Calculated properties

## SiH3-covered Si-terminated C49-TiSi2(021) surface (cell axes a < c < b), slab area 1.36 × 10⁻¹⁴ cm² per cell
rev-vdW-DF2 results
remark: not checked against measurements; the surface itself rearranges; at best metastable in rev-vdW-DF2
average formation energy per adsorbate at a coverage of 11.1 nm⁻², relative to gas-phase SiH4 and H2: 0.24 eV

## elementary step HCOOH* → CHOH* + O* on EtCp-covered Ru(0001) (1.3 EtCp nm⁻²), slab area 1.59 × 10⁻¹⁴ cm² per cell
RPBE//rev-vdW-DF2 results
remark: any barrier to entering the layer is left out
apparent activation barrier, referenced to the gas-phase reactant: 0.90 eV

## clean p(2×2) Ge(100) with tilted (buckled) surface dimers and adsorbed MoCl5, non-dissociative adsorption, θ = 0.78 nm⁻²
r²SCAN+rVV10 results
total Bader charge summed over the adsorbate atoms, net of nuclear charge: -1.12 e
ΔE_vac on adsorption: 0.60 eV
adsorbate spin magnetic moment from Hirshfeld partitioning (absolute value): 2.91 μ_B

## tetragonal (P42/nmc) HfO2 with Dy on 12.5% of the cation sites and compensating vacancies on 3.12% of the O sites, stress-free, one quasi-random Hf28Dy4O62 cell
r²SCAN+rVV10 results
remark: the tetragonal cell is distorted, and is tetragonal only on average
effective coordination number of dysprosium: 7.8
average first-shell bond length of Dy: 2.343 angstrom
effective coordination number of hafnium: 6.7
average first-shell bond length of Hf: 2.135 angstrom
effective coordination number of oxygen: 3.4
average first-shell bond length of O: 2.154 angstrom

## SiO2(101) surface in the α-cristobalite phase with a silanol number of 4.9 OH/nm² (single silanols), etch step (*NH)(*O)2SiF + HF(g) + NH3(g) → (*NH)(*O)SiF2 + *OH + NH3(g) (HF breaking the Si-O back bond, with NH3 as the proton's relay; NH in place of one of the site's O neighbours), simulation box with 1.63 nm² in-plane area
RPBE//r²SCAN+rVV10 results
remark: r2SCAN+rVV10 missed its lab check on barriers; a barrierless path may exist; a better way to the gas may need less; a lower adsorbed state, with the proton already passed, may exist; the saddle may be that of another motion
effective barrier (largest energy rise from an earlier to a later state along the pathway, including desorption): 1.44 eV

## rutile TiO2 with 1 Pb for Ti and 1 O vacancy in 8 formula units, lowest arrangement found, stress-free, space group Cm, the ideal rutile cell's axes a ≤ b
PBEsol on r²SCAN+rVV10 geometries results
remark: not checked against measurements; the rutile cell is partly reconstructed
avg. Pb Born effective charge (BEC, aa component): 3.91 e
mean Born effective charge Z*_bb of Pb: 3.91 e
mean cc component of the Born effective charge tensor of Pb: 3.03 e
avg. Ti Born effective charge (BEC, aa component): 5.53 e
mean Born effective charge Z*_bb of Ti: 5.53 e
mean cc component of the Born effective charge tensor of Ti: 6.36 e

## a-InGaZnO4 (cooling rate 3 K/ps), Ga atom (bonded to 4 O; 3.60 Å from the defect) at an O vacancy (charge 0; the missing O was bonded to 2 In, 1 Ga and 1 Zn; nearest metals Zn at 1.5 Å, In at 1.9 Å, Ga at 2.1 Å, In at 3.0 Å and Ga at 3.6 Å)
LAK on r²SCAN geometries results
remark: such values missed their lab check; a learned potential made the glass; includes a lasting rearrangement of the glass
⁷¹Ga C_Q: 19.4 MHz

## gas-phase dissociative ionization e⁻ + SnMe3Br → SnMe2Br + CH3⁺ + 2 e⁻
PBE0-D3(BJ)//ωB97X-D3(BJ) results
remark: not checked against measurements
E_th (thermochemical, 0 K): 12.82 eV

## HfO2 (Pca21), Ca on Hf's site, with the pure elements as reservoirs
HSE06 results
remark: a hybrid suits this metal reservoir poorly; not checked against measurements
midgap formation energy: 3.16 eV
equilibrium charge state for a mid-gap Fermi level: -2 e
formation energy in the 0 charge state with the Fermi level at the valence band maximum: 7.02 eV
formation energy in the -2 charge state with the Fermi level at the valence band maximum: 9.23 eV

## the reaction cyclo[CH2CH2CH2CH2CH2]* → cyclo[CH2CH2CH2CH2CH]* + H* on Al/Sc-terminated Al3Sc(111)
harmonic transition-state theory on optB88-vdW//rev-vdW-DF2 results
remark: the same calculation in rev-vdW-DF2 missed its lab check on barriers
log10(k_f/s⁻¹) at 200 °C: 2.4
log10(k_f/s⁻¹) at 300 °C: 4.1
log10(k_f/s⁻¹) at 400 °C: 5.3
log10 of the reverse rate constant in s⁻¹ at 300 °C, per site at unit coverages: 4.9
log10 of the reactive sticking probability at 300 °C: -7.8

## gaseous MoCp(OH), name: (cyclopentadienyl)(hydroxo)molybdenum
binary-encounter-Bethe (BEB) theory on Hartree-Fock orbitals with an ωB97M-V threshold results
remark: not checked against measurements; Hartree-Fock's electronic state may differ from DFT's
maximum total electron-impact ionization cross section: 18.2 Å²
peak position of the electron-impact ionization cross section: 74 eV

## MoCl5* on Mo(111)
r²SCAN+rVV10//rev-vdW-DF2 results
remark: the same calculation in rev-vdW-DF2 missed its lab check on binding energies; some starts fell apart, so it may be short-lived
ΔG of adsorption at 200 °C and a pressure of 10 Pa, harmonic adsorbate model: -6.07 eV
ΔG of adsorption at 300 °C and a pressure of 10 Pa, harmonic adsorbate model: -5.78 eV
ΔG of adsorption at 400 °C and a pressure of 10 Pa, harmonic adsorbate model: -5.49 eV